First-principles data

| crystal | space group | theory | heat of formation [eV per atom] |
|---|---|---|---|
| Zr4NiCu | I422 | MACE-MPA-0 (machine-learned potential) | -0.21 |